When Na4IrO4 (space group C2/m) is calculated with hybrid DFT (HSE06), the maximum site-projected spin moment is 1.437 μB.

We ran PET-MAD-S 1.6 (machine-learned potential) on Au₂GaY₂ (space group #65) and found that its volume is 22.1 Å3/atom.